interstitial H near Si3N4-covered polar faces of GaN, in the amorphous Si3N4 layer adjoining the N face of GaN, (000-1), 2.5 Å away from interface 2, the +1 charge state binding to 1 N, the -1 state to 1 Si
functional: HSE
remark: one site in one model; one charge is only metastable; the H stays a proton, with its electrons on the stack's own atoms; this method missed its lab check; includes rebonding
vertical level above valence band of GaN (charge 0 to +1): 1.74 eV
relaxation energy after the vertical transition (charge 0 to +1): 2.37 eV
mass-weighted displacement ΔQ between the charge states (+1/0): 5.8 amu^½ Å

an N vacancy near the interface of pseudomorphic Al0.25Ga0.75N on GaN(0001), 6.2 Å into the GaN from interface 2, the N face, (000-1), of GaN against Al0.25Ga0.75N, at a site bonded to 4 Ga
functional: HSE
remark: one site in one model; this method missed its lab check
vertical level above valence band of GaN (charge +1 to 0): 3.70 eV
relaxation energy after the vertical transition (charge +1 to 0): 0.59 eV
vertical level above valence band of GaN (charge 0 to +1): 2.31 eV
relaxation energy after the vertical transition (charge 0 to +1): 0.81 eV
mass-weighted displacement ΔQ between the charge states (+1/0): 3.2 amu^½ Å

V_N near the SiO2/GaN interface on the polar faces of GaN, 1.3 Å into the GaN from interface 1 (Ga-face (0001) GaN against SiO2), site bonded to 4 Ga
functional: HSE
remark: one site in one model; a metastable level; the defect moves or rebonds away from this site; includes a wider rearrangement of the stack; not converged with the cell's size; this method missed its lab check; includes rebonding
vertical level above valence band of GaN (charge +2 to +1): 3.38 eV
relaxation energy after the vertical transition (charge +2 to +1): 1.84 eV
mass-weighted displacement ΔQ between the charge states (+2/+1): 16.5 amu^½ Å

Ga vacancy near the interface of Al2O3 on GaN(0001), depth 6.1 Å in GaN, interface 1 = Ga-polar (0001) GaN meeting Al2O3, 4 N nearest neighbours
functional: HSE
remark: one site in one model; a metastable level; a broken-symmetry spin state; this method missed its lab check
vertical level above valence band of GaN (charge +1 to 0): 1.10 eV
relaxation energy after the vertical transition (charge +1 to 0): 0.38 eV
vertical level above valence band of GaN (charge 0 to +1): 0.35 eV
relaxation energy after the vertical transition (charge 0 to +1): 0.37 eV
mass-weighted displacement ΔQ between the charge states (+1/0): 1.6 amu^½ Å